Calculated properties

- gaseous Cu(nacnac)(CO), name: carbonyl(N,N'-dimethyl-2,4-pentanediiminato)copper: G0W0@ωB97X-D3(BJ)//ωB97X-D3(BJ) (remark: not checked against measurements) negative of the energy of occupied level 31 relative to vacuum, counted from the highest, degenerate levels grouped 35.4 eV
- gaseous Cu(NH2)(acac), name: (acetylacetonato)(amido)copper: G0W0@ωB97X-D3(BJ)//ωB97X-D3(BJ) (remark: not checked against measurements) negative of the energy of occupied level 31 relative to vacuum, counted from the highest, degenerate levels grouped 15.9 eV, negative of the energy of occupied level 32 relative to vacuum, counted from the highest, degenerate levels grouped 16.2 eV, negative of the energy of occupied level 33 relative to vacuum, counted from the highest, degenerate levels grouped 16.4 eV, negative of the energy of occupied level 34 relative to vacuum, counted from the highest, degenerate levels grouped 16.6 eV, negative of the energy of occupied level 35 relative to vacuum, counted from the highest, degenerate levels grouped 17.8 eV, negative of the energy of occupied level 36 relative to vacuum, counted from the highest, degenerate levels grouped 19.3 eV
- gaseous Fe(OH)(Me-amd), name: (N,N'-dimethylacetamidinato)(hydroxo)iron: G0W0@ωB97X-D3(BJ)//ωB97X-D3(BJ) (remark: not checked against measurements) negative of the energy of occupied level 31 relative to vacuum, counted from the highest, degenerate levels grouped 21.3 eV, negative of the energy of occupied level 32 relative to vacuum, counted from the highest, degenerate levels grouped 23.1 eV, negative of the energy of occupied level 33 relative to vacuum, counted from the highest, degenerate levels grouped 23.9 eV, negative of the energy of occupied level 34 relative to vacuum, counted from the highest, degenerate levels grouped 26.6 eV, negative of the energy of occupied level 35 relative to vacuum, counted from the highest, degenerate levels grouped 29.0 eV, negative of the energy of occupied level 36 relative to vacuum, counted from the highest, degenerate levels grouped 29.2 eV